Simulation summary

Within r2SCAN on r2SCAN+rVV10 geometries, a surface Ga atom (bonded to 4 N, and to Hf of the adsorbate; 1.2 Å below the adsorbate-free surface's top heavy atom) beside the adsorbed product of the step HfCl4 → HfCl3* + Cl* on clean GaN(10-10) slab (coverage 1.01 per nm²) (remark: the product may have lower forms) is found to have a ground-state q_Bader(Ga) of 1.54 e and a Ga Bader charge (core-hole state, incl. hole charge) of 1.84 e.
A surface Ga atom (bonded to 3 O, and to F of the adsorbate; 1.2 Å below the adsorbate-free surface's top heavy atom) beside reacted HF (split into F (on Ga) and H (on O)) on amorphous InGaZnO4 with 6.9 OH groups/nm² (coverage 0.86 per nm²) was studied in r2SCAN on r2SCAN+rVV10 geometries (remark: one small patch, and a learned potential made the glass; the surface is metastable, as it has a lower form; other products may be lower), where its ground-state q_Bader(Ga) equals 1.94 e and its Ga Bader charge (core-hole state, incl. hole charge) equals 2.35 e.